First-principles data

Compound; Space group; System; Theory; Result
Sc2AuAl3; R-3m; In substituting for Au, 1 in 8; r2SCAN+SOC; DOS near E_F (about ±0.4 eV) 0.640 states/eV per atom
PtAg3; Pm-3m; -; OFR2; DOS near E_F (about ±0.4 eV) 0.333 states/eV per atom
NiB; C2/c; Al substituting for B, 1 in 16; PBEsol; DOS near E_F (about ±0.4 eV) 0.453 states/eV per atom
Sc6Sn2O (scandium tin oxide); Fm-3m; neutral Sn vacancy, 36-atom supercell; r²SCAN; DOS near E_F (about ±0.4 eV) 1.111 states/eV per atom
YAl4Sn; F-43m; neutral Sn vacancy, 48-atom cell; HISS; DOS near E_F (about ±0.4 eV) 0.479 states/eV per atom
Ca2RuNiGe2 (calcium ruthenium nickel germanide); P-4m2; Ru-site Fe, 1/4 substitution; vdW-DF2; "DOS near E_F (about ±0.4 eV) 0.669 states/eV per atom; spin polarisation of the electronic states near the Fermi level 1.99 %; net spin magnetisation per cell 2.082 Bohr magnetons; largest atomic spin magnetic moment 2.123 Bohr magnetons"
CaNb2Ru3 intermetallic; P4/mmm; Ru-site Mn (14-fold site), 1/12 substitution; HSE12s; DOS near E_F (about ±0.4 eV) 0.241 states/eV per atom
YScSe2 (yttrium scandium selenide); R-3m; Se-site Cl, 1/14 substitution; HSE06; DOS near E_F (about ±0.4 eV) 0.456 states/eV per atom
Pt5Ag6; Cm; -; r2SCAN+SOC; DOS near E_F (about ±0.4 eV) 0.515 states/eV per atom
Ir2NiGa intermetallic; Fm-3m; Ir-site Pt, 1/16 substitution; OFR2; "DOS near E_F (about ±0.4 eV) 0.840 states/eV per atom; spin polarisation of the electronic states near the Fermi level -34.67 %; net spin magnetisation per cell 13.1 Bohr magnetons; largest atomic spin magnetic moment 0.910 Bohr magnetons"
Ga2NAs; Pmc21; -; r²SCAN; DOS near E_F (about ±0.4 eV) 0.035 states/eV per atom
AlB3PAs3; Pm; neutral As-on-P antisite, 32-atom cell; r²SCAN; DOS near E_F (about ±0.4 eV) 0.024 states/eV per atom